Computed values

Calculations on an isolated neutral H–Ag atom pair (lowest electronic state found, relative to the separated-atom limit) with scalar-relativistic LDA (remark: not checked against measurements) yield an interaction energy (0.25 Å apart) of 615.2 eV, an interaction energy (0.3 Å apart) of 419.5 eV, an interaction energy (0.35 Å apart) of 292.0 eV, an interaction energy (0.4 Å apart) of 205.6 eV, an interaction energy (0.45 Å apart) of 146.3 eV and an interaction energy (0.5 Å apart) of 105.2 eV.

Calculations on a dangling bond on a Si atom back-bonded to two Si atoms and one Ge atom near the interface of nitrided SiO$_{2}$ with Si$_{0.75}$Ge$_{0.25}$(110) pseudomorphically strained to Si (0.6 Å into the Si0.75Ge0.25 from interface 1, total charge 0, reaction: Si• + H2 → Si-H + H) with HISS (remark: one path at one site in one model; the released atom ends up bonded, not free; an end point may not be fully relaxed; the path dips below its end; the same calculation in HSE06 missed its lab check) yield an energy of the final state relative to the neutral dangling bond alone and H2 in the gas of 0.64 eV.

Calculations on cleavage through a sheet of interstitial H in the (10-10) plane of Si3N4 (P63/m) (β-Si3N4-type structure, 9.06 H per nm² or 2 per primitive cell of the plane, neutral cell, cut between atomic planes 1.24 Å apart, with Si outermost on both sides) with PBEsol on rescaled r2SCAN geometries (remark: not checked against measurements; may be of another magnetic state; may depend on the slab's thickness) yield a change in the relaxed work of separation per H atom (its segregation energy from the crystal to the new surface, negative if it embrittles) of -2.58 eV, a relative change in the relaxed work of separation (from the pure crystal's) of -80.9 % and a relaxed work of separation (both faces together) of 0.877 J/m².

Calculations on the gas-phase reaction Al(N(CH3)2)(CH3)2 → AlH(CH3)2 + CH3NCH2 with transition-state theory on ωB97M-V//PBE0-D3(BJ) with Lindemann falloff (remark: this method missed its lab check on main-group rates; the saddle lies below the separated products) yield a log10 of the rate constant in s⁻¹ (300 °C, in 100 Pa of N2) of -1.9.